Relaxed structures from a DFT study of Si substituting for Al at the coincidence interface of RuAl(110) with O-terminated α-quartz SiO2(0001)

They can include metastable forms and reference structures, such as a clean host or a free molecule. Learned potentials proposed many of the starting structures, and made any amorphous part.

A periodic cell (Al65O72Ru66Si31), relaxed in r2SCAN with the first 38 atoms held:
234
Lattice="0 8.4365 0 -14.9137 0 0 -0.4803 -0.4658 24.4985" pbc="T T T"
Si -7.204 1.386 21.048
Si -12.244 1.448 21.085
Si -4.684 5.603 21.059
Si -9.737 5.685 21.062
Si -2.287 1.564 21.209
Si -14.626 5.866 21.15
O -5.94 1.934 21.897
O -3.353 5.96 21.913
O -13.342 0.714 22.037
O -10.944 1.733 22.004
O -10.786 4.905 22.041
O -5.75 5.009 22.131
O -13.321 6.007 22.081
O -8.534 6.11 22.073
O -8.107 0.61 22.187
O -1.005 1.626 22.215
O -3.445 1.168 22.319
O -0.766 5.387 22.341
Al -2.356 5.418 23.339
Al -5.171 1.172 23.378
Al -14.395 1.254 23.397
Ru -10.044 3.383 23.498
Ru -6.549 3.363 23.513
Al -11.093 0.989 23.643
Al -8.234 5.227 23.639
Al -11.251 5.661 23.627
Ru -9.485 7.542 23.556
Ru -12.856 7.611 23.581
Ru -3.693 7.573 23.608
Al -8.305 1.555 23.715
Ru -0.801 3.388 23.709
Al -14.129 5.356 23.68
Ru -6.838 7.683 23.672
Al -2.236 1.227 23.808
Ru -3.743 3.349 23.796
Al -5.337 5.646 23.759
Ru -0.823 7.485 23.801
Ru -12.723 3.238 23.884
Ru -6.243 1.724 1.103
Ru -12.247 1.823 1.055
Ru -3.241 5.918 1.11
Ru -9.246 5.966 1.139
Ru -0.343 6.019 1.145
Ru -9.266 1.734 1.182
Ru -0.244 1.708 1.198
Ru -3.338 1.769 1.184
Al -7.771 3.847 1.162
Al -4.843 3.876 1.243
Ru -12.219 5.935 1.18
Ru -6.304 5.973 1.178
Al -10.742 8.056 1.16
Al -4.758 8.062 1.198
Al -1.739 3.828 1.291
Al -13.818 3.904 1.322
Al -10.64 3.884 1.313
Al -13.649 8.069 1.261
Al -7.781 8.076 1.258
Al -1.865 8.114 1.277
Al -13.691 1.742 3.328
Al -7.739 1.733 3.288
Al -1.791 1.741 3.299
Al -10.759 1.756 3.315
Al -4.812 1.757 3.308
Ru -9.224 3.84 3.339
Ru -3.288 3.849 3.304
Ru -12.236 3.857 3.34
Ru -6.293 3.87 3.283
Al -13.728 5.971 3.318
Al -10.726 5.955 3.318
Al -7.793 5.981 3.305
Al -4.751 5.96 3.268
Al -1.799 5.971 3.308
Ru -12.207 8.068 3.314
Ru -9.268 8.083 3.309
Ru -6.26 8.067 3.319
Ru -3.308 8.081 3.312
Ru -0.294 8.075 3.302
Ru -0.302 3.854 3.372
Ru -6.273 1.753 5.426
Ru -3.289 1.756 5.401
Ru -0.291 1.753 5.429
Al -10.783 3.855 5.413
Al -7.715 3.866 5.405
Al -4.781 3.869 5.365
Al -1.821 3.861 5.431
Ru -6.261 5.987 5.39
Ru -3.274 5.984 5.403
Ru -0.314 5.97 5.433
Al -13.755 8.069 5.399
Al -10.702 8.077 5.422
Al -7.79 8.088 5.415
Al -4.764 8.091 5.431
Al -1.784 8.092 5.39
Ru -12.234 1.717 5.475
Ru -9.251 1.771 5.461
Al -13.683 3.862 5.462
Ru -9.253 5.948 5.458
Ru -12.23 5.983 5.468
Al -4.755 5.995 7.439
Al -7.736 1.73 7.538
Al -4.745 1.781 7.519
Al -1.81 1.774 7.48
Ru -9.23 3.85 7.534
Ru -6.268 3.864 7.542
Ru -3.347 3.889 7.506
Ru -0.313 3.868 7.514
Al -13.766 5.937 7.523
Al -10.75 5.964 7.546
Al -7.728 6.021 7.462
Ru -6.251 8.113 7.537
Ru -3.237 8.099 7.538
Al -10.764 1.74 7.567
Al -13.732 1.786 7.56
Al -1.802 5.99 7.565
Ru -12.273 8.068 7.557
Ru -0.272 8.086 7.578
Ru -12.153 3.845 7.706
Ru -9.319 8.087 7.665
Si -4.723 8.236 9.378
Al -1.873 3.969 9.456
Al -13.933 3.853 9.624
Ru -7.817 3.981 9.567
Ru -6.215 6.026 9.574
Ru -9.174 6.065 9.606
Ru -9.238 1.69 9.663
Ru -0.379 1.749 9.668
Ru -6.206 1.78 9.724
Al -4.754 3.864 9.671
Ru -12.326 5.863 9.679
Al -1.744 8.044 9.691
Ru -13.612 8.051 9.688
Al -7.573 8.146 9.687
Ru -3.189 1.743 9.766
Ru -12.28 1.802 9.847
Ru -10.387 3.895 9.809
Ru -0.314 5.968 9.793
Ru -3.422 6.11 9.756
Ru -11.023 8.088 9.753
Al -7.715 2.478 11.539
Ru -12.215 3.592 11.466
Ru -9.28 7.803 11.477
Al -10.834 5.903 11.641
Al -4.938 6.775 11.575
Al -4.708 1.567 11.725
Al -1.521 2.562 11.713
Al -1.995 5.666 11.722
Al -7.578 5.83 11.727
Al -14.094 1.097 11.778
Al -10.472 1.783 11.934
Al -13.624 6.269 11.927
O -4.775 -0.064 12.636
O -2.298 3.974 12.641
O -7.515 4.25 12.648
O -13.553 4.615 12.837
O -14.494 8.004 12.797
O -8.977 2.368 12.935
O -6.364 6.605 12.929
O -10.462 0.349 13.039
O -14.947 2.357 12.969
O -11.989 6.622 12.957
O -4.556 2.625 13.108
O -1.827 6.63 13.153
Si -8.407 3.597 13.842
Si -3.483 3.598 13.758
Si -0.838 7.663 13.837
Si -5.798 7.852 13.823
Si -14.088 3.473 13.857
Si -11.27 7.721 13.935
O -6.862 0.512 14.331
O -1.697 0.517 14.341
O -4.2 4.931 14.328
O -9.553 4.54 14.462
O -12.937 2.684 14.716
O -12.379 0.107 14.772
O -14.994 4.313 14.902
O -2.717 2.873 14.983
O -7.471 3.002 15.013
O -10.247 7 14.975
O -15.051 6.998 15.137
O -5.001 7.287 15.103
Si -12.353 1.472 15.635
Si -7.094 1.538 15.591
Si -2.112 1.504 15.561
Si -9.658 5.66 15.646
Si -4.489 5.842 15.634
Si -14.668 5.603 15.826
O -10.835 1.759 16.139
O -13.099 5.66 16.201
O -8.17 5.874 16.239
O -5.727 1.668 16.421
O -0.787 1.869 16.394
O -3.109 6.04 16.44
O -8.316 1.018 16.507
O -3.2 0.859 16.57
O -5.635 5.209 16.594
O -10.629 5.14 16.827
O -13.251 1.21 16.948
O -0.611 5.429 17.173
Si -9.727 1.315 17.251
Si -7.064 5.412 17.341
Si -4.558 1.135 17.4
Si -12.102 5.406 17.445
Si -14.724 1.383 17.57
Si -2.146 5.544 17.632
O -10.138 -0.05 18.02
O -4.991 -0.256 18.079
O -7.489 4.036 18.078
O -2.606 4.086 18.122
O -0.359 -0.005 18.183
O -9.587 2.516 18.323
O -12.601 4.107 18.262
O -12.086 6.685 18.433
O -6.984 6.568 18.465
O -4.346 2.219 18.584
O -14.669 2.499 18.733
O -2.191 6.613 18.843
Si -8.581 3.476 19.15
Si -6.021 7.631 19.197
Si -11.108 7.756 19.158
Si -3.545 3.439 19.253
Si -13.636 3.56 19.377
Si -1.226 7.786 19.379
O -6.887 0.398 19.811
O -11.976 0.517 19.793
O -4.537 4.558 19.832
O -9.351 4.72 19.819
O -14.512 4.764 19.993
O -2.174 0.453 20.064
O -7.92 2.654 20.359
O -10.302 7.031 20.351
O -5.206 6.978 20.408
O -2.619 2.959 20.496
O -15.125 7.243 20.505
O -12.821 2.865 20.57

A periodic cell (Al65O72Ru66Si31), relaxed in r2SCAN with the first 38 atoms held:
234
Lattice="0 8.4365 0 -14.9137 0 0 -0.4803 -0.4658 24.4985" pbc="T T T"
Si -7.204 1.386 21.048
Si -12.244 1.448 21.085
Si -4.684 5.603 21.059
Si -9.737 5.685 21.062
Si -2.287 1.564 21.209
Si -14.626 5.866 21.15
O -5.94 1.934 21.897
O -3.353 5.96 21.913
O -13.342 0.714 22.037
O -10.944 1.733 22.004
O -10.786 4.905 22.041
O -5.75 5.009 22.131
O -13.321 6.007 22.081
O -8.534 6.11 22.073
O -8.107 0.61 22.187
O -1.005 1.626 22.215
O -3.445 1.168 22.319
O -0.766 5.387 22.341
Al -2.356 5.418 23.339
Al -5.171 1.172 23.378
Al -14.395 1.254 23.397
Ru -10.044 3.383 23.498
Ru -6.549 3.363 23.513
Al -11.093 0.989 23.643
Al -8.234 5.227 23.639
Al -11.251 5.661 23.627
Ru -9.485 7.542 23.556
Ru -12.856 7.611 23.581
Ru -3.693 7.573 23.608
Al -8.305 1.555 23.715
Ru -0.801 3.388 23.709
Al -14.129 5.356 23.68
Ru -6.838 7.683 23.672
Al -2.236 1.227 23.808
Ru -3.743 3.349 23.796
Al -5.337 5.646 23.759
Ru -0.823 7.485 23.801
Ru -12.723 3.238 23.884
Ru -6.245 1.722 1.102
Ru -12.252 1.82 1.053
Ru -3.243 5.915 1.112
Ru -9.249 5.963 1.137
Ru -0.348 6.014 1.145
Ru -9.268 1.732 1.181
Ru -0.247 1.706 1.199
Ru -3.339 1.766 1.184
Al -7.773 3.846 1.161
Al -4.845 3.873 1.242
Ru -12.222 5.932 1.179
Ru -6.305 5.97 1.177
Al -10.746 8.054 1.16
Al -4.761 8.059 1.197
Al -1.742 3.824 1.292
Al -13.822 3.9 1.323
Al -10.643 3.881 1.311
Al -13.655 8.066 1.259
Al -7.783 8.073 1.255
Al -1.866 8.111 1.276
Al -13.697 1.738 3.329
Al -10.77 1.75 3.308
Al -7.742 1.73 3.288
Al -1.797 1.737 3.302
Al -4.817 1.752 3.303
Ru -9.231 3.835 3.337
Ru -3.293 3.844 3.306
Ru -12.242 3.852 3.339
Ru -6.296 3.866 3.281
Al -13.737 5.965 3.315
Al -10.734 5.952 3.312
Al -7.794 5.976 3.304
Al -4.755 5.956 3.268
Al -1.808 5.965 3.315
Ru -12.217 8.063 3.311
Ru -9.271 8.079 3.304
Ru -6.265 8.063 3.314
Ru -3.311 8.077 3.31
Ru -0.301 8.069 3.303
Ru -0.311 3.849 3.375
Ru -0.299 1.748 5.431
Ru -6.27 1.753 5.423
Ru -3.303 1.751 5.402
Al -10.794 3.849 5.413
Al -7.724 3.858 5.402
Al -4.786 3.864 5.369
Al -1.832 3.856 5.439
Ru -9.266 5.946 5.443
Ru -6.259 5.976 5.391
Ru -3.29 5.976 5.413
Ru -0.322 5.96 5.437
Al -13.768 8.063 5.4
Al -10.716 8.069 5.407
Al -7.791 8.083 5.406
Al -4.774 8.084 5.422
Al -1.79 8.083 5.389
Ru -12.243 1.709 5.477
Ru -9.266 1.763 5.45
Al -13.692 3.853 5.464
Ru -12.244 5.977 5.462
Al -7.738 5.994 7.427
Al -7.746 1.753 7.5
Al -1.822 1.773 7.475
Ru -9.249 3.848 7.526
Ru -6.272 3.861 7.54
Ru -3.366 3.883 7.513
Ru -0.316 3.858 7.521
Al -13.773 5.93 7.525
Al -10.764 5.957 7.527
Al -4.775 6.012 7.495
Ru -12.278 8.064 7.548
Ru -6.303 8.114 7.525
Ru -3.231 8.09 7.497
Al -10.767 1.739 7.575
Al -13.743 1.777 7.567
Al -4.759 1.76 7.556
Al -1.811 5.976 7.57
Ru -0.282 8.079 7.589
Ru -12.172 3.834 7.708
Ru -9.319 8.086 7.652
Al -4.702 8.206 9.447
Al -1.863 3.97 9.46
Ru -9.173 6.055 9.542
Si -7.631 8.147 9.525
Ru -9.203 1.67 9.649
Al -13.942 3.845 9.645
Ru -7.834 3.971 9.568
Ru -6.3 6.064 9.601
Ru -6.287 1.744 9.743
Ru -0.397 1.727 9.677
Al -4.816 3.863 9.676
Ru -12.317 5.855 9.674
Ru -13.611 8.041 9.677
Al -1.815 8.029 9.683
Ru -11.018 8.088 9.736
Ru -3.173 1.804 9.765
Ru -10.394 3.883 9.815
Ru -3.403 6.025 9.775
Ru -0.307 5.976 9.793
Ru -12.283 1.795 9.854
Ru -9.115 7.834 11.397
Ru -12.183 3.589 11.461
Al -7.714 2.553 11.575
Al -10.763 5.978 11.577
Al -4.913 6.67 11.608
Al -4.716 1.545 11.714
Al -1.474 2.576 11.728
Al -1.979 5.652 11.736
Al -14.068 1.09 11.774
Al -7.581 5.79 11.778
Al -10.455 1.737 11.906
Al -13.574 6.263 11.921
O -4.772 -0.092 12.629
O -2.268 3.96 12.661
O -7.503 4.218 12.707
O -13.507 4.623 12.845
O -14.456 7.995 12.794
O -9.005 2.378 12.936
O -11.914 6.621 12.927
O -10.357 0.298 13
O -14.901 2.362 12.972
O -6.324 6.546 12.957
O -4.536 2.608 13.095
O -1.787 6.615 13.164
Si -3.469 3.577 13.759
Si -0.801 7.657 13.836
Si -5.777 7.825 13.823
Si -14.048 3.481 13.863
Si -8.429 3.568 13.883
Si -11.203 7.718 13.913
O -6.855 0.473 14.336
O -1.667 0.511 14.334
O -4.185 4.912 14.328
O -9.56 4.526 14.494
O -12.318 0.131 14.716
O -12.897 2.698 14.726
O -14.966 4.316 14.901
O -2.711 2.854 14.989
O -7.496 2.954 15.043
O -10.216 6.999 14.986
O -15.012 7.005 15.142
O -4.971 7.276 15.108
Si -12.314 1.469 15.621
Si -7.083 1.493 15.601
Si -2.089 1.489 15.56
Si -4.466 5.827 15.634
Si -9.638 5.66 15.666
Si -14.64 5.604 15.829
O -10.8 1.749 16.138
O -13.07 5.654 16.203
O -8.141 5.862 16.237
O -5.704 1.643 16.409
O -0.761 1.861 16.385
O -3.082 6.024 16.432
O -8.289 0.968 16.535
O -3.171 0.843 16.576
O -5.609 5.198 16.6
O -13.226 1.181 16.921
O -10.602 5.16 16.86
O -0.585 5.43 17.174
Si -9.704 1.299 17.26
Si -7.038 5.408 17.346
Si -4.534 1.128 17.397
Si -12.085 5.411 17.458
Si -14.693 1.374 17.556
Si -2.121 5.543 17.631
O -10.134 -0.057 18.03
O -4.967 -0.254 18.094
O -7.469 4.038 18.091
O -2.579 4.09 18.134
O -15.248 -0.004 18.184
O -9.563 2.511 18.318
O -12.578 4.11 18.274
O -12.094 6.69 18.444
O -6.966 6.573 18.459
O -4.332 2.23 18.566
O -14.636 2.497 18.712
O -2.176 6.622 18.833
Si -8.571 3.479 19.153
Si -6.01 7.637 19.2
Si -11.11 7.757 19.165
Si -3.536 3.445 19.25
Si -13.624 3.563 19.378
Si -1.213 7.793 19.375
O -6.884 0.403 19.808
O -11.977 0.523 19.79
O -4.531 4.564 19.826
O -9.349 4.722 19.817
O -14.51 4.763 19.992
O -2.163 0.461 20.057
O -7.92 2.658 20.367
O -10.306 7.032 20.358
O -5.207 6.982 20.417
O -2.623 2.96 20.501
O -15.121 7.245 20.506
O -12.821 2.868 20.578

A periodic cell (Al65O72Ru66Si31), relaxed in r2SCAN with the first 38 atoms held:
234
Lattice="0 8.4365 0 -14.9137 0 0 -0.4803 -0.4658 24.4985" pbc="T T T"
Si -7.204 1.386 21.048
Si -12.244 1.448 21.085
Si -4.684 5.603 21.059
Si -9.737 5.685 21.062
Si -2.287 1.564 21.209
Si -14.626 5.866 21.15
O -5.94 1.934 21.897
O -3.353 5.96 21.913
O -13.342 0.714 22.037
O -10.944 1.733 22.004
O -10.786 4.905 22.041
O -5.75 5.009 22.131
O -13.321 6.007 22.081
O -8.534 6.11 22.073
O -8.107 0.61 22.187
O -1.005 1.626 22.215
O -3.445 1.168 22.319
O -0.766 5.387 22.341
Al -2.356 5.418 23.339
Al -5.171 1.172 23.378
Al -14.395 1.254 23.397
Ru -10.044 3.383 23.498
Ru -6.549 3.363 23.513
Al -11.093 0.989 23.643
Al -8.234 5.227 23.639
Al -11.251 5.661 23.627
Ru -9.485 7.542 23.556
Ru -12.856 7.611 23.581
Ru -3.693 7.573 23.608
Al -8.305 1.555 23.715
Ru -0.801 3.388 23.709
Al -14.129 5.356 23.68
Ru -6.838 7.683 23.672
Al -2.236 1.227 23.808
Ru -3.743 3.349 23.796
Al -5.337 5.646 23.759
Ru -0.823 7.485 23.801
Ru -12.723 3.238 23.884
Ru -6.242 1.72 1.104
Ru -12.246 1.819 1.052
Ru -3.242 5.913 1.112
Ru -9.244 5.961 1.14
Ru -0.344 6.014 1.144
Ru -9.263 1.73 1.182
Ru -0.245 1.704 1.195
Ru -3.339 1.764 1.185
Al -7.768 3.844 1.163
Al -4.845 3.871 1.245
Ru -12.217 5.93 1.179
Ru -6.303 5.968 1.181
Al -10.74 8.052 1.159
Al -4.759 8.057 1.2
Al -1.741 3.823 1.292
Al -13.817 3.899 1.322
Al -10.636 3.878 1.314
Al -13.649 8.064 1.26
Al -7.779 8.07 1.259
Al -1.864 8.109 1.277
Al -13.694 1.734 3.318
Al -10.754 1.746 3.306
Al -7.733 1.722 3.288
Al -4.812 1.747 3.312
Al -1.791 1.732 3.298
Ru -12.23 3.849 3.338
Ru -9.216 3.83 3.344
Ru -3.292 3.839 3.309
Ru -6.293 3.86 3.293
Al -10.718 5.944 3.317
Al -4.753 5.949 3.274
Al -13.727 5.961 3.317
Al -7.79 5.971 3.313
Al -1.802 5.961 3.308
Ru -12.204 8.057 3.311
Ru -9.264 8.071 3.311
Ru -6.259 8.056 3.322
Ru -3.308 8.071 3.312
Ru -0.293 8.064 3.301
Ru -0.304 3.846 3.37
Ru -12.234 1.709 5.448
Ru -6.268 1.739 5.432
Ru -3.287 1.744 5.404
Ru -0.292 1.743 5.426
Al -10.764 3.838 5.418
Al -1.823 3.847 5.427
Al -7.714 3.851 5.433
Al -4.789 3.854 5.386
Ru -6.258 5.965 5.401
Ru -3.277 5.966 5.408
Ru -0.316 5.956 5.43
Al -13.751 8.055 5.399
Al -10.703 8.064 5.422
Al -7.787 8.066 5.421
Al -4.762 8.075 5.432
Al -1.78 8.078 5.386
Ru -9.24 1.754 5.45
Al -13.682 3.852 5.452
Ru -9.251 5.93 5.469
Ru -12.218 5.967 5.463
Al -13.724 1.746 7.521
Al -10.773 1.727 7.51
Al -7.741 1.713 7.538
Al -4.737 1.748 7.539
Al -1.792 1.766 7.493
Ru -3.341 3.869 7.504
Ru -0.283 3.857 7.527
Al -13.757 5.945 7.487
Al -7.724 5.988 7.489
Al -4.752 5.991 7.473
Ru -6.272 8.089 7.511
Ru -3.2 8.082 7.502
Ru -9.214 3.834 7.593
Ru -6.284 3.84 7.592
Al -10.748 5.936 7.565
Al -1.793 5.965 7.571
Ru -12.272 8.05 7.56
Ru -0.273 8.074 7.588
Ru -12.169 3.825 7.695
Ru -9.327 8.062 7.655
Al -4.701 8.197 9.431
Si -13.871 3.839 9.493
Al -1.869 3.95 9.457
Ru -9.314 1.652 9.605
Ru -9.164 6.023 9.619
Ru -6.214 5.955 9.6
Ru -6.214 1.792 9.724
Ru -0.301 1.805 9.668
Al -4.731 3.842 9.69
Ru -7.832 3.884 9.693
Ru -12.364 5.821 9.674
Ru -13.618 8.023 9.707
Al -1.736 8.032 9.689
Al -7.559 8.097 9.67
Ru -12.275 1.768 9.769
Ru -3.133 1.777 9.774
Ru -10.397 3.871 9.843
Ru -0.267 5.884 9.783
Ru -3.375 6.038 9.766
Ru -11.029 8.033 9.752
Ru -12.328 3.573 11.386
Al -7.829 1.865 11.519
Ru -9.308 7.879 11.46
Al -10.838 5.885 11.626
Al -4.88 6.726 11.608
Al -4.654 1.569 11.721
Al -1.524 2.543 11.722
Al -1.967 5.645 11.73
Al -14.058 1.094 11.792
Al -7.595 5.943 11.752
Al -10.541 1.847 11.957
Al -13.619 6.299 11.963
O -4.659 -0.038 12.658
O -2.269 3.975 12.652
O -13.588 4.631 12.836
O -7.639 4.559 12.804
O -14.473 7.998 12.813
O -8.951 2.397 12.889
O -11.981 6.621 12.946
O -6.295 6.69 12.884
O -10.487 0.388 13.046
O -14.949 2.348 12.967
O -4.553 2.662 13.079
O -1.801 6.63 13.145
Si -8.423 3.644 13.815
Si -3.476 3.612 13.753
Si -5.726 7.903 13.813
Si -14.089 3.47 13.853
Si -11.257 7.716 13.931
Si -0.827 7.661 13.851
O -6.817 0.548 14.301
O -4.179 4.955 14.319
O -1.687 0.513 14.354
O -9.656 4.414 14.542
O -12.94 2.665 14.703
O -12.365 0.08 14.792
O -14.988 4.295 14.918
O -10.223 6.959 14.93
O -2.729 2.869 14.978
O -7.457 3.016 14.961
O -15.048 6.986 15.146
O -4.982 7.306 15.111
Si -12.355 1.462 15.634
Si -2.119 1.506 15.565
Si -7.09 1.569 15.562
Si -9.676 5.612 15.641
Si -4.482 5.853 15.632
Si -14.665 5.589 15.837
O -10.845 1.757 16.145
O -13.098 5.655 16.212
O -8.176 5.835 16.208
O -5.736 1.687 16.421
O -0.803 1.878 16.408
O -3.103 6.041 16.443
O -8.318 1.031 16.467
O -3.213 0.861 16.567
O -5.63 5.217 16.584
O -13.264 1.207 16.94
O -10.628 5.181 16.873
Si -9.719 1.316 17.238
O -0.609 5.422 17.183
Si -7.068 5.409 17.32
Si -4.571 1.14 17.396
Si -12.108 5.42 17.466
Si -14.731 1.383 17.572
Si -2.146 5.54 17.637
O -10.129 -0.05 18.013
O -5.003 -0.251 18.074
O -7.478 4.038 18.079
O -2.61 4.083 18.122
O -0.367 -0.006 18.183
O -9.571 2.512 18.315
O -12.602 4.116 18.279
O -6.997 6.574 18.439
O -12.107 6.703 18.45
O -4.351 2.216 18.587
O -14.666 2.494 18.74
O -2.192 6.607 18.851
Si -8.573 3.477 19.147
Si -6.032 7.627 19.186
Si -11.102 7.763 19.154
Si -3.548 3.436 19.253
Si -13.639 3.559 19.384
Si -1.229 7.784 19.381
O -6.894 0.392 19.814
O -11.964 0.529 19.79
O -4.536 4.553 19.837
O -9.348 4.716 19.823
O -14.521 4.76 19.998
O -2.176 0.449 20.068
O -10.299 7.031 20.347
O -7.915 2.656 20.358
O -5.215 6.969 20.396
O -2.618 2.957 20.495
O -15.123 7.244 20.506
O -12.826 2.867 20.581

A periodic cell (Al65O72Ru66Si31), relaxed in r2SCAN with the first 38 atoms held:
234
Lattice="0 8.4365 0 -14.9137 0 0 -0.4803 -0.4658 24.4985" pbc="T T T"
Si -7.204 1.386 21.048
Si -12.244 1.448 21.085
Si -4.684 5.603 21.059
Si -9.737 5.685 21.062
Si -2.287 1.564 21.209
Si -14.626 5.866 21.15
O -5.94 1.934 21.897
O -3.353 5.96 21.913
O -13.342 0.714 22.037
O -10.944 1.733 22.004
O -10.786 4.905 22.041
O -5.75 5.009 22.131
O -13.321 6.007 22.081
O -8.534 6.11 22.073
O -8.107 0.61 22.187
O -1.005 1.626 22.215
O -3.445 1.168 22.319
O -0.766 5.387 22.341
Al -2.356 5.418 23.339
Al -5.171 1.172 23.378
Al -14.395 1.254 23.397
Ru -10.044 3.383 23.498
Ru -6.549 3.363 23.513
Al -11.093 0.989 23.643
Al -8.234 5.227 23.639
Al -11.251 5.661 23.627
Ru -9.485 7.542 23.556
Ru -12.856 7.611 23.581
Ru -3.693 7.573 23.608
Al -8.305 1.555 23.715
Ru -0.801 3.388 23.709
Al -14.129 5.356 23.68
Ru -6.838 7.683 23.672
Al -2.236 1.227 23.808
Ru -3.743 3.349 23.796
Al -5.337 5.646 23.759
Ru -0.823 7.485 23.801
Ru -12.723 3.238 23.884
Ru -6.244 1.72 1.103
Ru -12.247 1.819 1.053
Ru -3.242 5.913 1.11
Ru -9.246 5.96 1.14
Ru -0.345 6.012 1.145
Ru -9.265 1.73 1.183
Ru -0.245 1.704 1.196
Ru -3.339 1.764 1.183
Al -7.77 3.844 1.164
Al -4.845 3.871 1.247
Ru -12.218 5.929 1.18
Ru -6.304 5.968 1.179
Al -10.742 8.052 1.16
Al -4.76 8.057 1.2
Al -1.741 3.822 1.294
Al -13.818 3.898 1.325
Al -10.638 3.878 1.315
Al -13.65 8.063 1.26
Al -7.782 8.07 1.257
Al -1.865 8.108 1.276
Al -13.691 1.731 3.317
Al -10.76 1.744 3.311
Al -7.737 1.722 3.288
Al -4.818 1.746 3.302
Al -1.792 1.73 3.296
Ru -12.232 3.847 3.344
Ru -9.222 3.829 3.346
Ru -3.292 3.838 3.312
Ru -6.296 3.86 3.291
Al -10.725 5.944 3.321
Al -4.754 5.949 3.27
Al -13.727 5.958 3.318
Al -7.793 5.969 3.309
Al -1.802 5.959 3.313
Ru -12.207 8.055 3.313
Ru -9.267 8.07 3.31
Ru -6.264 8.055 3.319
Ru -3.308 8.07 3.309
Ru -0.294 8.061 3.301
Ru -0.305 3.843 3.375
Ru -6.271 1.74 5.425
Ru -3.299 1.743 5.391
Ru -0.284 1.741 5.421
Al -10.773 3.837 5.428
Al -7.719 3.848 5.429
Al -1.824 3.846 5.439
Al -4.79 3.854 5.388
Ru -0.311 5.945 5.433
Ru -6.262 5.963 5.396
Ru -3.284 5.961 5.408
Al -13.757 8.049 5.398
Al -10.706 8.06 5.42
Al -7.789 8.068 5.419
Al -4.769 8.071 5.425
Al -1.781 8.072 5.382
Ru -12.241 1.701 5.462
Ru -9.249 1.753 5.452
Al -13.684 3.847 5.465
Ru -9.252 5.93 5.463
Ru -12.227 5.965 5.472
Al -1.808 1.737 7.425
Al -10.78 1.722 7.526
Al -7.742 1.711 7.532
Al -4.741 1.753 7.528
Ru -3.328 3.867 7.548
Al -13.771 5.907 7.521
Al -7.726 5.991 7.482
Al -4.76 5.981 7.468
Al -1.799 5.976 7.54
Ru -6.27 8.089 7.507
Ru -3.214 8.077 7.498
Al -13.728 1.762 7.56
Ru -9.211 3.832 7.587
Ru -6.287 3.839 7.582
Ru -0.333 3.838 7.551
Al -10.741 5.934 7.556
Ru -12.283 8.041 7.557
Ru -0.269 8.063 7.584
Ru -12.155 3.823 7.699
Ru -9.333 8.064 7.651
Si -1.855 3.988 9.405
Al -4.688 8.199 9.427
Ru -9.302 1.661 9.607
Al -13.901 3.809 9.623
Ru -9.161 6.029 9.61
Ru -6.216 5.965 9.594
Ru -0.414 1.742 9.651
Ru -6.205 1.783 9.714
Ru -3.092 1.855 9.749
Al -4.783 3.846 9.699
Ru -7.832 3.893 9.69
Ru -12.337 5.845 9.67
Ru -13.631 8.03 9.687
Ru -11.034 8.048 9.744
Al -1.784 7.998 9.675
Al -7.558 8.099 9.661
Ru -10.393 3.875 9.842
Ru -0.336 5.887 9.793
Ru -3.372 5.981 9.758
Ru -12.276 1.771 9.853
Al -7.801 1.875 11.513
Ru -12.205 3.603 11.475
Ru -9.289 7.896 11.459
Al -10.821 5.935 11.621
Al -4.876 6.717 11.595
Al -4.645 1.575 11.695
Al -1.46 2.664 11.696
Al -1.967 5.679 11.738
Al -14.086 1.106 11.759
Al -7.593 5.955 11.751
Al -13.614 6.275 11.917
Al -10.489 1.828 11.973
O -4.64 -0.03 12.637
O -2.26 4.015 12.653
O -7.631 4.581 12.816
O -14.484 8.032 12.792
O -14.927 2.395 12.939
O -8.911 2.4 12.891
O -13.525 4.637 12.858
O -11.982 6.654 12.926
O -6.281 6.704 12.874
O -10.448 0.388 13.076
O -4.518 2.664 13.055
O -1.822 6.671 13.149
Si -3.467 3.625 13.748
Si -8.406 3.652 13.82
Si -0.823 7.691 13.838
Si -5.706 7.917 13.798
Si -14.069 3.487 13.863
Si -11.255 7.721 13.935
O -6.794 0.565 14.288
O -4.188 4.96 14.308
O -1.667 0.548 14.353
O -9.652 4.403 14.546
O -12.938 2.666 14.711
O -12.364 0.086 14.793
O -14.984 4.317 14.906
O -10.239 6.943 14.936
O -2.72 2.894 14.978
O -7.439 3.027 14.967
O -15.037 7.005 15.127
O -4.967 7.319 15.098
Si -12.354 1.461 15.641
Si -2.113 1.528 15.566
Si -7.082 1.573 15.557
Si -9.682 5.602 15.644
Si -4.483 5.862 15.622
Si -14.662 5.613 15.827
O -10.845 1.758 16.152
O -13.096 5.668 16.211
O -8.183 5.834 16.212
O -8.317 1.029 16.449
O -5.736 1.686 16.429
O -0.804 1.902 16.42
O -3.105 6.04 16.436
O -3.21 0.875 16.558
O -5.634 5.23 16.573
O -13.268 1.207 16.944
O -10.632 5.166 16.875
Si -9.711 1.316 17.235
O -0.61 5.44 17.171
Si -7.068 5.415 17.318
Si -4.564 1.144 17.397
Si -12.11 5.421 17.466
Si -14.733 1.387 17.577
Si -2.145 5.546 17.63
O -10.122 -0.048 18.014
O -4.989 -0.248 18.078
O -7.468 4.046 18.085
O -2.601 4.087 18.122
O -0.373 -0.005 18.177
O -9.556 2.513 18.309
O -12.613 4.117 18.275
O -6.994 6.585 18.432
O -12.101 6.704 18.449
O -4.343 2.222 18.586
O -14.665 2.487 18.753
O -2.195 6.61 18.846
Si -8.566 3.481 19.147
Si -6.027 7.631 19.184
Si -11.097 7.765 19.154
Si -3.54 3.44 19.252
Si -13.639 3.559 19.388
Si -1.231 7.784 19.379
O -6.889 0.396 19.812
O -11.962 0.53 19.789
O -4.531 4.556 19.836
O -9.348 4.716 19.822
O -14.523 4.759 20
O -2.176 0.449 20.069
O -10.297 7.032 20.348
O -7.914 2.658 20.36
O -5.217 6.969 20.397
O -2.614 2.959 20.495
O -15.123 7.243 20.501
O -12.82 2.871 20.583
